Computed values

- Mo$_{2}$RhPt in Pmm2: r2SCAN calculated SOC-corrected band gap 0.00 eV
- La$_{2}$Au$_{2}$Ge$_{3}$ in Cmcm: r2SCAN calculated SOC-corrected band gap 0.00 eV
- NiIr2Pt in Pmm2: r2SCAN calculated SOC-corrected band gap 0.00 eV
- YAu$_{6}$Ga in C2/m: r2SCAN calculated SOC-corrected band gap 0.00 eV
- Hf$_{4}$BTe$_{5}$ in C2/m: r2SCAN+rVV10 calculated SOC-corrected band gap 0.00 eV
- V$_{4}$CoIr$_{4}$ in I4/mmm: r2SCAN calculated SOC-corrected band gap 0.00 eV
- Sr$_{2}$GdIrO$_{6}$ in C2/m: r2SCAN calculated SOC-corrected band gap 0.00 eV
- TaNb$_{6}$Bi in Pm$\bar{3}$: r2SCAN calculated SOC-corrected band gap 0.00 eV
- CuSn$_{2}$S$_{4}$ in Fd$\bar{3}$m: HSE06 calculated SOC-corrected band gap 0.00 eV
- Ba$_{2}$AuUS$_{5}$ in Cmc2$_{1}$: r2SCAN+rVV10 calculated SOC-corrected band gap 0.00 eV
- Ca$_{3}$AuIn$_{3}$Si$_{2}$ in P$\bar{6}$2m: HSE06 calculated SOC-corrected band gap 0.00 eV
- Y$_{2}$RuAu in Fm$\bar{3}$m: r2SCAN calculated SOC-corrected band gap 0.00 eV
- Mg3Au4 in I4/mmm: r2SCAN calculated SOC-corrected band gap 0.00 eV
- W2Ru5ZnB2 in P4/mbm: r2SCAN calculated SOC-corrected band gap 0.00 eV
- Ti$_{10}$ZnSb$_{5}$ in I422: r2SCAN calculated SOC-corrected band gap 0.00 eV
- Ta$_{2}$PtTe$_{6}$ in C2/m: r2SCAN+rVV10 calculated SOC-corrected band gap 0.00 eV
- Y$_{6}$Sb$_{2}$Te$_{3}$Se in C2/m: r2SCAN+rVV10 calculated SOC-corrected band gap 0.00 eV
- Hf$_{15}$SiO$_{32}$ in P1: HSE06 calculated SOC-corrected band gap 6.05 eV
- Ba$_{3}$SbO$_{6}$ in P2$_{1}$/c: r2SCAN calculated SOC-corrected band gap 0.00 eV
- HfPd$_{2}$Zn$_{3}$ in P4mm: r2SCAN calculated SOC-corrected band gap 0.00 eV
- HfZr$_{2}$Ru$_{5}$B$_{2}$ in P4/mbm: r2SCAN calculated SOC-corrected band gap 0.00 eV
- Pd3Au2Zn2 in C2/m: r2SCAN calculated SOC-corrected band gap 0.00 eV
- Ti$_{6}$AuGa in Pm$\bar{3}$: r2SCAN calculated SOC-corrected band gap 0.00 eV
- TaNi$_{2}$P in Pnma: r2SCAN calculated SOC-corrected band gap 0.00 eV